{"compound": "SnInAg2Te4", "space_group": "I-42m", "system": "substitutional Al on the Sn site, 1 in 4", "method": "r²SCAN+rVV10", "ΔE_sub [eV]": -1.17}
{"compound": "chalcopyrite zinc germanium diarsenide", "system": "substitutional Si on the Zn site, 1 in 16", "method": "r2SCAN", "remark": "doubtful", "ΔE_sub [eV]": 2.13}